Task: estimate the r²SCAN result for ScTi5Ga3 (P63/mcm).
Answer: largest on-site spin moment (sphere-integrated) 0.84 μ_B, average spin splitting within 1 eV below the valence band maximum 0.019 eV, mean spin-splitting energy over the first 1 eV of the unoccupied bands 0.022 eV and highest degree of spin polarisation of an electric current 0.0 %

Q: What does r²SCAN+U give for RbLaCu$_2$F$_8$ (I422, #97)?
A: The largest on-site spin moment (sphere-integrated) is 0.79 μ_B and the energy of the lowest competing magnetic order relative to the lowest altermagnetic order is -0.5 meV per magnetic atom.

Task: estimate the r²SCAN result for Na2Cr2NpS6 (C2/m).
Answer: largest on-site spin moment (sphere-integrated) 2.91 μ_B

Q: What does r²SCAN give for YFe$_2$P$_2$ (I4/mmm, #139)?
A: The largest on-site spin moment (sphere-integrated) is 1.01 μ_B.